Computed values

At the transition-state theory on HSE06-D3(BJ)//r2SCAN+rVV10 with a ωB97M-V cluster correction level, the reaction SiH3* + H* → SiH2* + H2(g) (elimination from an adsorbed fragment; the group's H leaves with the other site's H) at two neighbouring rebonded atoms at a step's foot (Si-SiH3 and Si-H) on otherwise H-covered Si(001)-2×1 with rebonded SB steps (4.73 nm² cell) (remark: not checked against measurements) shows a log₁₀ of the first-order rate constant for barrier crossing at 400 °C, in s⁻¹ of -11.9, a log₁₀ of the first-order rate constant for barrier crossing at 600 °C, in s⁻¹ of -6.3, a log₁₀ of the first-order rate constant for barrier crossing at 800 °C, in s⁻¹ of -2.7 and a log₁₀ of the first-order rate constant for barrier crossing at 1000 °C, in s⁻¹ of -0.3.

According to transition-state theory on r2SCAN+rVV10, the reaction O-H* + (O)2WF4* → (O)3WF3* + HF (later ligand exchange; following O-H* + WF6 → O-WF5* + HF and then O-H* + O-WF5* → (O)2WF4* + HF; the grafted W is bonded to two O of the surface) on amorphous SiO2 with 4.1 OH/nm² (1.45 nm² surface cell) (remark: this method missed its lab check on barriers; a higher saddle may lie on the way; may be largely strain; one patch of a glass that a learned potential made) has a log₁₀ of the first-order rate constant for barrier crossing at 100 °C, in s⁻¹ of -14.5, a log₁₀ of the first-order rate constant for barrier crossing at 200 °C, in s⁻¹ of -8.9, a log₁₀ of the first-order rate constant for barrier crossing at 300 °C, in s⁻¹ of -5.3 and a log₁₀ of the first-order rate constant for barrier crossing at 400 °C, in s⁻¹ of -2.8.